Simulation summary

Calculations on the (114) surface of NbNi2Al5 (I4/mmm) (no spin) with r²SCAN+rVV10 yield a surface formation energy of 1.78 J m-2.

Calculations on Sr3(BO3)As (P6_3/mmc) with r2SCAN yield an E_f of -2.60 eV per atom.

With Eliashberg theory (on r²SCAN's linear response, with PBEsol's spin-orbit correction), we obtain for ThAs (Fm-3m) a λ_ep⟨(ħω)²⟩ in r²SCAN, including any correction for spin–orbit coupling of 84 meV² and an Allen-Dynes logarithmic average frequency ω_ln (r2SCAN, any SOC correction included) of 12.2 meV.

Calculations on Li4V7O12 (P2_1) with r²SCAN+U (remark: the magnetic order is undecided) yield a net magnetic moment μ of 0.00 μB per atom.

With r2SCAN, we obtain for BaSiO3 (Pnma) a net magnetic moment μ of 0.00 μB per atom.

With r²SCAN, with independent particles, we obtain for Zr5Al3C (P6_3/mcm) a k (film, λ = 365 nm) of 2.35 and a film n at 365 nm of 2.24.

Calculations on Ga2GeSe (I-42d) with HSEsol yield a net magnetic moment μ of 0.00 μB per atom.

Calculations on SnSb2Te3 (P-3m1) with r²SCAN+rVV10 yield a bulk elastic modulus of 35 GPa.